Calculated properties

- gallium nitride (P6$_3$mc), ordered alloy with Al substituting for 1 of 2 Ga atoms, wurtzite structure, neutral GaAlN2 cell of symmetry P3m1, Al fills whole (0001) planes, in tension along [0001], other stresses relaxed: DFT-r2SCAN shortest Ga-N distance (among the unstrained crystal's neighbours, at the highest stress) 1.94 Å, longest Ga-N distance (among the unstrained crystal's neighbours, at the highest stress) 2.31 Å, shortest Al-N distance (among the unstrained crystal's neighbours, at the highest stress) 1.9 Å, longest Al-N distance (among the unstrained crystal's neighbours, at the highest stress) 2.17 Å
- gaseous Ga(iPr-amd), iPr-amd: N,N'-diisopropylacetamidinato: PBE0-D3(BJ) shortest Ga-N distance (centre to ligand) 2.122 Å, longest Ga-N distance (centre to ligand) 2.131 Å, intrinsic atomic orbital charge on the central Ga 0.28 e, Bader charge on the central Ga 0.63 e
- gaseous Ga(Me-amd), Me-amd: N,N'-dimethylacetamidinato: PBE0-D3(BJ) shortest Ga-N distance (centre to ligand) 2.115 Å, longest Ga-N distance (centre to ligand) 2.124 Å, intrinsic atomic orbital charge on the central Ga 0.31 e, Bader charge on the central Ga 0.64 e
- gaseous Ga(NEtMe)3⁺, doublet, cation of: tris(ethylmethylamido)gallium: ωB97X-D3(BJ) shortest Ga-N distance (center to ligand) 1.789 Å, longest Ga-N distance (center to ligand) 2.015 Å, smallest N-Ga-N angle 104 degrees, largest N-Ga-N angle 148 degrees
- gaseous [Ga(NH2)3]2: PBE0-D3(BJ) shortest Ga-N distance (centre to ligand) 1.849 Å, longest Ga-N distance (centre to ligand) 2.004 Å, intrinsic atomic orbital charge on the central Ga 1.03 e, Bader charge on the central Ga 1.73 e, distance between the two central atoms 2.918 Å